Calculated properties

According to EAM (force field), a (11-20)-oriented surface of ruthenium metal (Ru) (thickness t = 6.8 Å) has a surface energy of 3.16 J m-2.

According to MACE-MPA-0 (machine-learned potential), a (010)-oriented surface of MgFeF4 (magnesium iron fluoride) (space group Cmmm, No. 65) (thickness t = 10.3 Å) has a surface energy of 0.56 J m-2.

At the DFT (PBE) level, an intermetallic TaAl(010) slab (space group Cmmm, No. 65) (thickness t = 19.0 Å) shows a surface energy of 2.01 J m-2.

At the PET-MAD-S 1.6 (machine-learned potential) level, a NiAs-type PtSb(11-20) slab (thickness t = 8.5 Å) shows a surface energy of 0.81 J m-2.

According to DFT (PBEsol), a rock-salt rubidium fluoride(001) slab (space group Fm-3m, No. 225) (thickness t = 11.5 Å) (remark: doubtful: it includes the strain energy of another functional's geometry) has a surface energy of 0.16 J m-2.

At the PET-OMat-S (machine-learned potential) level, a body-centered tetragonal indium metal(100) slab (thickness t = 7.7 Å) (remark: doubtful) shows a surface energy of 0.36 J m-2. In experiments on In (I4/mmm), the mean surface energy is 0.674 J/m² (high temperature, near melting point).

At the PET-MAD-S 1.6 (machine-learned potential) level, the (10-10) surface of delta′-NbN (space group P63/mmc) (10.3 Å film) shows a surface energy of 2.35 J m-2.

At the MEAM (force field) level, a hexagonal close-packed nickel(0001) slab (thickness t = 6.0 Å) shows a surface energy of 1.55 J m-2. Experiment gives Ni (Fm-3m) a mean surface energy of 2.28 J/m².

According to DFT (PBE), a (010)-oriented surface of elemental gallium (Ga) (space group Cmce, No. 64) (thickness t = 3.9 Å) has a surface energy of 0.57 J m-2. As measured, Ga (Cmce) has a mean surface energy of 0.77 J/m² (293 K).

At the DFT-LDA level, the (010) surface of MoGeSi (space group Fdd2) (8.8 Å film) (remark: doubtful: it includes the strain energy of another functional's geometry) shows a surface energy of 1.80 J m-2.

At the MACE-MPA-0 (machine-learned potential) level, a (11-20)-oriented surface of lanthanum yttriate (LaYO3) (space group P-3m1, No. 164) (thickness t = 5.6 Å) shows a surface energy of 1.17 J m-2.

According to DFT (PBEsol), an intermetallic Ru2PtNi(11-20) slab (space group P3m1, No. 156) (thickness t = 8.1 Å) has a surface energy of 2.99 J m-2.

According to vdW-DF-cx, a (100)-oriented surface of Z phase (NbCrN) (thickness t = 7.5 Å) (remark: doubtful: the cells may be in different spin or electronic states, so their differences needn't come from the stated change) has a surface energy of 3.66 J m-2.

According to PET-OMAD-S (machine-learned potential), an ordered Hf0.5Zr0.5Si2(010) slab (space group Amm2, No. 38) (thickness t = 7.4 Å) has a surface energy of 1.99 J m-2.

According to RPBE, a (110)-oriented surface of disilicon dinitride oxide (Si2N2O) (space group Cmc21, No. 36) (thickness t = 18.9 Å) (remark: doubtful: it includes the strain energy of another functional's geometry) has a surface energy of 1.77 J m-2.

At the DFT-LDA level, the (0001) surface of ilmenite-type MgSnO3 (space group R-3) (18.6 Å film) shows a surface energy of 1.17 J m-2.

At the DFT (PBEsol) level, an ordered Hf0.5Zr0.5N(110) slab (space group P4/mmm, No. 123) (thickness t = 4.6 Å) (remark: doubtful: it includes the strain energy of another functional's geometry) shows a surface energy of 1.78 J m-2.

According to SevenNet-0 (machine-learned potential), the (001) surface of orthorhombic LaInO3 (space group Pnma) (11.5 Å film) has a surface energy of 0.96 J m-2.

According to DFT (PBE), the (11-20) surface of Cd5S3Se2 (space group R3m) (8.5 Å film) has a surface energy of 0.29 J m-2.

According to DFT (PBE), an intermetallic CoAgIr(100) slab (space group Imm2, No. 44) (thickness t = 6.7 Å) (remark: doubtful: it includes the strain energy of another functional's geometry) has a surface energy of 2.18 J m-2.

At the SevenNet-l3i5 (machine-learned potential) level, an AgInSTe(11-20) slab (space group R3m, No. 160) (thickness t = 5.9 Å) shows a surface energy of 0.34 J m-2.

At the DFT-LDA level, the (110) surface of Mo2Co2Ni (space group I4/mmm) (5.5 Å film) (remark: doubtful: it includes the strain energy of another functional's geometry) shows a surface energy of 3.38 J m-2.

According to SevenNet-l3i5 (machine-learned potential), a MnP-type nickel monogermanide(100) slab (thickness t = 10.6 Å) has a surface energy of 1.33 J m-2.

According to DFT-LDA, an ordered GeS0.2Se0.2Te0.6(010) slab (space group Cm, No. 8) (thickness t = 6.2 Å) (remark: doubtful: it includes the strain energy of another functional's geometry) has a surface energy of 0.50 J m-2.